| crystal | symmetry | case | theory | density of states within about 0.4 eV of the Fermi energy [states/eV per atom] |
|---|---|---|---|---|
| AgLi₃ | Fm3̄m | V(Ag) (q = 0) center, supercell of 32 atoms | optB88-vdW | 0.351 |